DFT results

fluorinated monoclinic HfO2(001) with 7.6 bridging F per nm², recoil ejection of O from the surface, one run with a 16.74 eV kick on the O atom 0.21 Å under the highest atom, 2-fold O-Hf bonded to the surface, 50° from the outward normal at a random open azimuth, 1.06 nm² surface cell at 0 K by r²SCAN molecular dynamics → attractive force drawing O back to the surface after 5.84 fs 2.36 eV/Å, attractive force drawing O back to the surface after 12.24 fs 5.32 eV/Å, attractive force drawing O back to the surface after 20.28 fs 3.10 eV/Å, attractive force drawing O back to the surface after 32.16 fs 1.36 eV/Å, attractive force drawing O back to the surface after 47.57 fs 0.27 eV/Å, attractive force drawing O back to the surface after 63.66 fs 0.08 eV/Å
wurtzite aluminium nitride in P6_3mc, point defect K_Al, charge +1, spin 3/2, about C3v symmetry, nucleus: N with 4 Al at 1.86 to 1.90 Å, 2.77 Å from the atom with the most spin, mean of 6 alike by HSE (remark: a state with opposed spins is lower; the ground state is unsure) → ¹⁴N isotropic hyperfine coupling constant 1.55 MHz, dipolar hyperfine coupling T of ¹⁴N (A∥ = A_iso + 2T) 0.92 MHz, ¹⁴N quadrupole coupling constant e²qQ/h -0.09 MHz, integrated spin magnetization in the atom's Voronoi volume 0.046 electrons, atomic s spin population ρ_s (PAW sphere) 0.002 electrons, p contribution to the site's PAW-sphere spin magnetisation 0.034 electrons